CdGeN2 (space group Pna21) was studied in r2SCAN's bands fitted to HSE06's (with spin-orbit coupling), where its Eg used (HSE06+SOC) equals 2.27 eV.

SrMg3Ga2 (space group No. 12) was studied in vdW-DF-cx, where its net magnetization equals 0.0 Bohr magnetons per atom.

LiCa4In3 (space group No. 166) was studied in r²SCAN, where its net magnetization equals 0.0 Bohr magnetons per atom.

In the lab, GaAs (zincblende, F-43m) shows a bulk modulus of 75.5 GPa (300 K). Within r²SCAN, SC16 GaAs (space group Pa-3) is found to have a bulk modulus B0 of 68 GPa.